Calculated properties

crystal	symmetry	system	functional	remark	substitution energy [eV]
Mo5B2Si	Fmmm, orthorhombic	C-for-B substitution (C_B), on 1 of 8 sublattice sites	PET-MAD-S 1.6 (machine-learned potential)	-	1.74
CaN2 (calcium diazenide)	I4/mmm, tetragonal	B-for-N substitution (B_N), on 1 of 16 sublattice sites	LAK	doubtful: it includes the strain energy of another functional's geometry	-0.04
AlAsN2O	Cc, monoclinic	Cd-for-Al substitution (Cd_Al), on 1 of 6 sublattice sites	PBEsol	-	6.06
WMoSe2S2	P-6m2	Cr substituting for W, 1 in 4	rev-vdW-DF2	doubtful	0.68